First-principles data

Calculations on the nickel (111)/titanium dioxide (001) (anatase structure) interface with r2SCAN+rVV10 with HSE06 band edges yield an electron Schottky barrier of 0.427 eV. In experiments on Ni on TiO2 (rutile), the Schottky barrier for electrons is 1.1 eV (film, 298 K, effective barrier, thermally grown oxide on Ti, current-voltage).
With r2SCAN+rVV10 with HSE06 band edges, we obtain for monolayer ZrSe3 on Pt(100) (remark: the sheet didn't stay whole; this method failed a lab check: a barrier's change between two contacts, against spectra) an electron Schottky barrier of 0.247 eV and a hole Schottky barrier of 0.977 eV.
With r2SCAN with HSE06 band edges, we obtain for SiGe (001) with a V3Ge overlayer an electron Schottky barrier of 0.617 eV and a hole Schottky barrier of 0.417 eV.
Calculations on iridium (100)/ML WSSe (S side down) with r2SCAN+rVV10 with HSE06 band edges (remark: this method failed a lab check: a barrier's change between two contacts, against spectra) yield an electron Schottky barrier of 0.803 eV and a hole Schottky barrier of 1.13 eV.
Calculations on the titanium (0001)/barium fluoride (111) (fluorite type) interface with r2SCAN+rVV10 with HSE06 band edges yield an electron Schottky barrier of 1.81 eV.
Calculations on Pm-3m LaPd3(111) on P-3m1 CaO2H2(0001) with r2SCAN+rVV10 with HSE06 band edges (remark: this method failed a lab check: a barrier's change between two metals on one substrate) yield an electron Schottky barrier of 1.72 eV and a hole Schottky barrier of 4.42 eV.
With r2SCAN+rVV10 with HSE06 band edges, we obtain for the cesium (110) (Im-3m)/tin niobate (100) (C2/c) interface (remark: this method failed a lab check: a barrier's change between two metals on one substrate) an electron Schottky barrier of 0.281 eV and a hole Schottky barrier of 2.20 eV.
With r2SCAN+rVV10 with HSE06 band edges, we obtain for Pm-3m LaSn3(100) on Fm-3m CaO(100) (remark: this method failed a lab check: a barrier's change between two metals on one substrate) an electron Schottky barrier of 1.86 eV and a hole Schottky barrier of 3.45 eV.